Within GW (G0W0@LDA), cubic perovskite cesium calcium bromide (space group #221) is found to have a computed Eg (direct) of 6.683 eV. Co1 Cu1 Ti2 (space group #123) was studied in WC, where its net magnetization equals 0.09 μ_B/atom. rock-salt sodium fluoride ((001) in-plane biaxial strain of +2%) was studied in HSE06@PBE, where its computed VBM–CBM gap equals 8.52 eV. When unstrained NaF (NaCl structure, Fm-3m) is measured, the band gap is 11.6 eV. Li2NbSbO6 (space group R-3) was studied in SevenNet-l3i5 (machine-learned potential), where its E_form equals -2.06 eV per atom.